DFT results

When the reaction Si(CH3COO)4* + 4 H* (on O) → Si vacancy holding 4 H + Si(CH3COO)4(g) at a top Si atom (originally bonded to 4 O) on amorphous SiO₂ with 1.4 free OH per nm² (A = 1.45 nm² per surface cell) is calculated with rev-vdW-DF2//r²SCAN+rVV10 (remark: not checked against measurements; a state may be metastable; another Si also takes a fifth neighbour, which the equation doesn't show; one patch of a glass that a learned potential made; the site is in a strained three-membered ring; the surface is metastable, as it has a lower form), the energy to desorb the etch product is 2.13 eV.
We ran RPBE//r²SCAN+rVV10 on the reaction Al(SCH3)* + 2 F* → Al vacancy + AlF2(SCH3)(g) at a top Al atom (originally bonded to 3 O and 3 F) on (0001) surface of fluorinated α-Al₂O₃, 15.3 F atoms/nm² (A = 1.37 nm² per surface cell) (remark: not checked against measurements) and found that its energy to desorb the etch product is 1.15 eV.
When the reaction Ga(DME)* + 3 F* → Ga vacancy + GaF3(DME)(g) (DME = 1,2-dimethoxyethane) at a top Ga atom (originally bonded to 5 F) on GaF₃(01-12) (5-fold-coordinated site) (A = 2.01 nm² per surface cell) is calculated with r²SCAN+rVV10 (remark: not checked against measurements), the energy to desorb the etch product is 5.29 eV.
When the reaction Hf(Me2amd)2* + 2 F* → Hf vacancy + HfF2(Me2amd)2(g) (Me2amd = N,N'-dimethylacetamidinate) at a top Hf atom (originally bonded to 6 F; already out on the surface, 6.3 Å from its lattice site) on fluorinated m-HfO₂(-111) with 18.3 F/nm² (for a reconstructed variant of the surface, lateral cell area 1.31 nm²) is calculated with r²SCAN+rVV10 (remark: not checked against measurements; includes a rearrangement of the surface; the surface has many rebuilt forms, and lower ones may exist; the surface is metastable, as it has a lower form), the energy to desorb the etch product is 3.99 eV.
We ran HSE06-D3(BJ)//r²SCAN+rVV10 on the reaction ScBr3* → Sc vacancy + ScBr3(g) at a top Sc atom (originally bonded to 6 F) on sixfold-coordinated site on ScF₃(100) (A = 1.62 nm² per surface cell) (remark: not checked against measurements; a state may be metastable; includes a rearrangement of the surface; the vacancy's form may be peculiar to r2SCAN+rVV10) and found that its energy to desorb the etch product is 4.58 eV.
When the reaction Zr(NMe2)2* + 2 F* → Zr vacancy + ZrF2(NMe2)2(g) at a top Zr atom (originally bonded to 6 F) on β-ZrF4(-111) (1.80 nm² cell) is calculated with HSE06-D3(BJ)//r²SCAN+rVV10 (remark: not checked against measurements; a state may be metastable), the energy to desorb the etch product is 2.67 eV.
We ran HSE06-D3(BJ)//r²SCAN+rVV10 on the reaction Ba(Me2amd)* + F* → Ba vacancy + BaF(Me2amd)(g) (Me2amd = N,N'-dimethylacetamidinate) at a top Ba atom (originally bonded to 7 F) on BaF₂ (111) surface (A = 1.48 nm² per surface cell) (remark: not checked against measurements) and found that its energy to desorb the etch product is 5.30 eV.
When the reaction Ca(tfac)2* + 2 H* (on O) → Ca vacancy holding 2 H + Ca(tfac)2(g) (tfac = trifluoroacetylacetonate) at a top Ca atom (originally bonded to 5 O) on clean CaO(100) (A = 1.37 nm² per surface cell) is calculated with ωB97M-V//r²SCAN+rVV10 (remark: not checked against measurements), the energy to desorb the etch product is 4.53 eV.
We ran ωB97M-V//r²SCAN+rVV10 on the reaction SnI3* + F* → Sn vacancy + SnFI3(g) at a top Sn atom (originally bonded to 6 F) on SnF4(001) (1.65 nm² cell) (remark: not checked against measurements; a state may be metastable) and found that its energy to desorb the etch product is 2.10 eV.
When the reaction Al(acac)2* + F* → Al vacancy + AlF(acac)2(g) at a top Al atom (originally bonded to 6 F) on 6-coordinate surface site on α-AlF₃(01-12) (A = 1.92 nm² per surface cell) is calculated with RPBE//r²SCAN+rVV10 (remark: not checked against measurements; a state may be metastable), the energy to desorb the etch product is 1.39 eV.
We ran rev-vdW-DF2//r²SCAN+rVV10 on the reaction Pd(NMe2)2* → Pd vacancy + Pd(NMe2)2(g) at a top Pd atom (originally bonded to 4 Cl) on α-PdCl₂ (110) (A = 1.55 nm² per surface cell) (remark: not checked against measurements) and found that its energy to desorb the etch product is 5.02 eV.
We ran rev-vdW-DF2//r²SCAN+rVV10 on the reaction Zn* + 2 F* → Zn vacancy + ZnF2(g) at a top Zn atom (originally bonded to 5 F) on ZnF₂ (101) surface (A = 1.32 nm² per surface cell) (remark: not checked against measurements) and found that its energy to desorb the etch product is 2.99 eV.
We ran r²SCAN+rVV10 on the reaction Cu(SMe2)2* + 2 Cl* → Cu vacancy + CuCl2(SMe2)2(g) at a top Cu atom (originally bonded to 4 Cl) on CuCl₂ (001) surface (A = 1.67 nm² per surface cell) (remark: not checked against measurements; a lower magnetic state may exist; a state may be metastable) and found that its energy to desorb the etch product is 2.04 eV.
When the reaction Zr(OH)* + 3 F* → ZrF3(OH)(g) at the added Zr atom (originally bonded to 6 F) on β-ZrF4(100) with one added ZrF4 unit (1.54 nm² cell) is calculated with HSE06-D3(BJ)//r²SCAN+rVV10 (remark: not checked against measurements), the energy to desorb the etch product is 1.79 eV.
We ran ωB97M-V//r²SCAN+rVV10 on the reaction AgI* → Ag vacancy + AgI(g) at a top Ag atom (originally bonded to 4 Cl) on AgCl (100) surface (A = 1.81 nm² per surface cell) (remark: not checked against measurements; the whole slab distorted, so it may not be the real surface) and found that its energy to desorb the etch product is 3.19 eV.
We ran RPBE//r²SCAN+rVV10 on the reaction Mg(NMe3)* + 2 F* → Mg vacancy + MgF2(NMe3)(g) at a top Mg atom (originally bonded to 5 F) on MgF2(110) (1.58 nm² cell) (remark: not checked against measurements) and found that its energy to desorb the etch product is 3.67 eV.
We ran ωB97M-V//r²SCAN+rVV10 on the reaction Hf(C2H5)3* + F* → Hf vacancy + HfF(C2H5)3(g) at a top Hf atom (originally bonded to 6 F) on non-crystalline HfOF₂ (A = 1.39 nm² per surface cell) (remark: not checked against measurements; one site of one small amorphous model) and found that its energy to desorb the etch product is 3.02 eV.
We ran r²SCAN+rVV10 on the reaction In(tfac)3* → In vacancy + In(tfac)3(g) (tfac = trifluoroacetylacetonate) at a top In atom (originally bonded to 6 F) on InF3(01-12) (1.17 nm² cell) (remark: not checked against measurements; a state may be metastable; crowded by its periodic images) and found that its energy to desorb the etch product is 2.64 eV.
We ran HSE06-D3(BJ)//r²SCAN+rVV10 on the reaction Zn(SMe2)* + 2 Cl* → Zn vacancy + ZnCl2(SMe2)(g) at a top Zn atom (originally bonded to 4 Cl) on (100) facet of δ-ZnCl₂ (A = 1.82 nm² per surface cell) (remark: not checked against measurements) and found that its energy to desorb the etch product is 2.53 eV.
We ran RPBE//r²SCAN+rVV10 on the reaction YCl3* → YCl3(g) at the added Y atom (originally bonded to 6 F) on YF₃(010) with an extra YF₃ formula unit (A = 1.66 nm² per surface cell) (remark: not checked against measurements; a state may be metastable) and found that its energy to desorb the etch product is 1.01 eV.
We ran rev-vdW-DF2//r²SCAN+rVV10 on the reaction Fe(NH3)2* + 2 Cl* → Fe vacancy + FeCl2(NH3)2(g) at a top Fe atom (originally bonded to 5 Cl) on FeCl₂ (10-14) surface (A = 1.50 nm² per surface cell) (remark: not checked against measurements; includes a rearrangement of the surface; its electronic state is in doubt; the vacancy's form may be peculiar to r2SCAN+rVV10) and found that its energy to desorb the etch product is 1.30 eV.
We ran HSE06-D3(BJ)//r²SCAN+rVV10 on the reaction Co(HCOO)2* → Co(HCOO)2(g) at the added Co atom (originally bonded to 4 Cl) on CoCl₂(10-14) with an extra CoCl₂ formula unit (A = 1.49 nm² per surface cell) (remark: not checked against measurements) and found that its energy to desorb the etch product is 1.96 eV.
When the reaction La(dmpe)* + 3 Cl* → La vacancy + LaCl3(dmpe)(g) (dmpe = 1,2-bis(dimethylphosphino)ethane) at a top La atom (originally bonded to 8 Cl) on LaCl₃ (10-10) surface (A = 1.96 nm² per surface cell) is calculated with r²SCAN+rVV10 (remark: not checked against measurements), the energy to desorb the etch product is 5.10 eV.
When the reaction Hf(NMe2)4* → Hf vacancy + Hf(NMe2)4(g) at a top Hf atom (originally bonded to 6 F) on non-crystalline HfF₄ (A = 1.39 nm² per surface cell) is calculated with RPBE//r²SCAN+rVV10 (remark: not checked against measurements; a state may be metastable; one site of one small amorphous model), the energy to desorb the etch product is 0.06 eV.
When the reaction MgCl2(DME)* + 2 H* (on O) → Mg vacancy holding 2 H + MgCl2(DME)(g) (DME = 1,2-dimethoxyethane) at a top Mg atom (originally bonded to 5 O) on clean MgO(100) (A = 1.41 nm² per surface cell) is calculated with rev-vdW-DF2//r²SCAN+rVV10 (remark: not checked against measurements; a state may be metastable), the energy to desorb the etch product is 2.41 eV.
When the reaction Ca(PMe3)* + 2 F* → Ca vacancy + CaF2(PMe3)(g) at a top Ca atom (originally bonded to 7 F) on CaF₂ (111) surface (A = 1.52 nm² per surface cell) is calculated with rev-vdW-DF2//r²SCAN+rVV10 (remark: not checked against measurements), the energy to desorb the etch product is 5.67 eV.
We ran RPBE//r²SCAN+rVV10 on the reaction Cd(CO)* + 2 F* → Cd vacancy + CdF2(CO)(g) at a top Cd atom (originally bonded to 7 F) on CdF₂ (111) surface (A = 1.50 nm² per surface cell) (remark: not checked against measurements) and found that its energy to desorb the etch product is 2.34 eV.
When the reaction Hf(OiPr)4* → Hf vacancy + Hf(OiPr)4(g) at a top Hf atom (originally bonded to 4 O and 3 Cl) on chlorine-terminated m-HfO₂(-111) with a Cl surface density of 9.2 nm⁻² (A = 1.31 nm² per surface cell) is calculated with r²SCAN+rVV10 (remark: not checked against measurements; a state may be metastable; includes the strain of a crowded layer; may include a rearrangement of the surface), the energy to desorb the etch product is 2.32 eV.
We ran RPBE//r²SCAN+rVV10 on the reaction Sn(tfac)2* + 2 F* → Sn vacancy + SnF2(tfac)2(g) (tfac = trifluoroacetylacetonate) at a top Sn atom (originally bonded to 5 O and 1 F) on fluorinated rutile SnO₂(110) (9.3 F/nm²) (A = 1.29 nm² per surface cell) (remark: not checked against measurements; a state may be metastable; sensitive to the slab's thickness) and found that its energy to desorb the etch product is -1.17 eV.
We ran RPBE//r²SCAN+rVV10 on the reaction Sr(en)* + 2 F* → Sr vacancy + SrF2(en)(g) (en = ethylenediamine) at a top Sr atom (originally bonded to 7 F) on SrF2(111) (1.29 nm² cell) (remark: not checked against measurements) and found that its energy to desorb the etch product is 4.16 eV.
When the reaction Mn(dmpe)* + 2 Cl* → Mn vacancy + MnCl2(dmpe)(g) (dmpe = 1,2-bis(dimethylphosphino)ethane) at a top Mn atom (originally bonded to 5 Cl) on MnCl₂ (10-14) surface (A = 1.58 nm² per surface cell) is calculated with rev-vdW-DF2//r²SCAN+rVV10 (remark: not checked against measurements), the energy to desorb the etch product is 2.47 eV.